Computed values

At the PBE0-D3(BJ)//ωB97X-D3(BJ) level, the gas-phase dissociation ZnMe(CH2SiMe3) → Zn(CH2SiMe3) + CH3 (remark: not checked against measurements) shows a bond dissociation energy at 0 K of 3.04 eV. At the B2GP-PLYP-D3(BJ)//ωB97X-D3(BJ) level, the gas-phase dissociation NbF5(OH2) → NbF5 + H2O (remark: not checked against measurements) shows a bond dissociation energy at 0 K of 0.80 eV. According to ωB97M-V//ωB97X-D3(BJ), cleavage of the CoO–Cl bond in gas-phase CoOCl (remark: not checked against measurements) has a bond dissociation energy at 0 K of 3.96 eV. At the CCSD(T)//ωB97X-D3(BJ) level, cleavage of the TeO–Br bond in gas-phase TeOBr (remark: not checked against measurements) shows a bond dissociation energy at 0 K of 2.00 eV. According to ωB97M-V//ωB97X-D3(BJ), the gas-phase dissociation Ru(EtCp)Me(CO) → RuMe(CO) + EtCp (remark: not checked against measurements) has a bond dissociation energy at 0 K of 3.83 eV. At the r²SCAN-D4//ωB97X-D3(BJ) level, cleavage of the AuI–I bond in gas-phase AuI2 (remark: not checked against measurements) shows a bond dissociation energy at 0 K of 2.33 eV. At the r²SCAN-D4//ωB97X-D3(BJ) level, the gas-phase dissociation HfHF → HfF + H (remark: not checked against measurements) shows a bond dissociation energy at 0 K of 2.81 eV. At the ωB97M-V//ωB97X-D3(BJ) level, cleavage of the CF2Br–Cl bond in gas-phase CF2ClBr (remark: not checked against measurements) shows a bond dissociation energy at 0 K of 3.49 eV.